First-principles data

compound & system & theory & remark & reaction energy (from the separated reactants to the adsorbed products) [eV] & reaction energy (from the separated reactants to the separated products) [eV] & desorption energy of the gaseous product [eV] \\
\hline
OH-terminated disordered RuO2 layer on Ru(0001) at 3.8 OH/nm², modelling native ruthenium oxide & reaction O-H* + HfCp2Cl2 → O-Hf(C5H5)2Cl* + HCl (HfCp2Cl2 = dichlorobis(cyclopentadienyl)hafnium), lateral cell area: 1.57 nm² & optB88-vdW//r2SCAN+rVV10 & not checked against measurements; its electronic state is in doubt; one patch of a glass that a learned potential made & -1.11 & -0.55 & 0.56 \\